Computed values

Task: estimate the HSE result for barium magnesium fluoride (space group Cmcm).
Answer: lattice constant a 4.164 Å, lattice parameter b 14.52 Å, c lattice constant 5.758 Å, volumetric mass density 4.535 g/cm3, average nearest-neighbor distance ⟨d_NN⟩ 2.081 Å and shortest Ba–X distance (X in the first shell) 2.626 Å
Measurements on BaMgF4 (Cmc21) find a density of 4.5 g/cm³.

Task: estimate the r²SCAN result for Al4Co4NbTaTi2 (space group Cm) (biaxially strained by +3% in the (001) plane).
Answer: density of states within about 0.4 eV of the Fermi energy 0.764 states/eV per atom, energy difference ΔE with respect to the unstrained lattice 20.58 meV/atom and mean biaxial stress (tension positive) 7.566 GPa

Task: estimate the GGA-PBEsol result for BiLi3O4 (space group I4/mmm).
Answer: average volume per atom 10 Å3/atom

Task: estimate the PBEsol+DMFT result for RbKMoCl4Br2 (space group C2) (-1.2% uniaxial strain along [001]).
Answer: largest long-lived d-shell local moment in the paramagnetic state 1.874 Bohr magnetons and maximum short-time (τ = 0) d-shell moment 2.287 Bohr magnetons

Q: What does BLYP give for Cu2VZrGe4 (space group P4mm)?
A: The average volume per atom is 17 Å3/atom.

Q: What does GGA-PBEsol give for WMoTa2Si2C6 (space group Cm) (biaxially strained by +1.2% in the (001) plane)?
A: The average volume per atom is 12 Å3/atom.

Q: What does r²SCAN give for TiSi2O6 (space group C2)?
A: The average volume per atom is 14 Å3/atom.

Task: estimate the HSE result for Al3In2P4Sb (space group Imm2) (with the lattice vectors of In2Al3As4Sb).
Answer: computed min. direct gap 1.376 eV